| Compound | Space group | Theory | Remark | Result |
|---|---|---|---|---|
| NaGaS2 | Pna21 | r²SCAN, of the electrons alone, at long wavelengths | - | index of refraction (n) 2.058; double refraction 0.001 |
| KTbTl4Pb2 | I4/mmm | r²SCAN | 4f moments left out | net magnetic moment μ 0.00 μB/atom |
| reidite (ZrSiO4) | I41/a | HSE | - | calculated direct gap E_g^dir 6.08 eV |
| ZrTaN2 | R-3m | r²SCAN | - | E_form -1.47 eV/atom |
| α-Na3PS4 | - | a fit to the RPA's screening (on r²SCAN's bands) | - | inverse screening length 1.22 Å⁻¹ |
| RbZnAlP2 | P63mc | r²SCAN | - | D_calc 3.48 g/cm³; decomposition energy ΔE_d (compound minus competing phases) -13 meV/atom; cohesive energy 3.16 eV/atom |
| ThZrSb | I4/mmm | anisotropic Eliashberg theory in PBEsol | - | superconducting transition temperature from anisotropic Eliashberg theory 0.0 K |
| Lu2AgCuTe4 | P-4 | r²SCAN with spin-orbit coupling | - | valence-band-edge spin splitting calculated with r²SCAN 1 meV; r2SCAN Rashba coefficient α_R at the valence band maximum 0.10 eV Å; r²SCAN spin-splitting energy ΔE at the CBM 0.000 meV; r2SCAN VBM valley splitting 0.000 meV |
| Y5Ga3 | C2/m | r²SCAN | - | D_calc 5.17 g/cm³; decomposition energy ΔE_d (compound minus competing phases) 17 meV/atom; cohesive energy 4.24 eV/atom; DOS at E_F 0.70 per eV per atom |
| LiHf2N3 | Cmce | HSE | - | calculated direct gap E_g^dir 1.40 eV; D_calc 7.74 g/cm³ |
| BaTl4Pb4 | I4/mmm | r²SCAN+rVV10 | - | D_calc 10.41 g/cm³; decomposition energy ΔE_d (compound minus competing phases) 59 meV/atom; cohesive energy 2.84 eV/atom; DOS at E_F 0.49 per eV per atom |
| Ho9Ti6TaO28 | R-3m | r²SCAN | without LO-TO splitting | ω_max(Γ) 836 cm⁻¹ |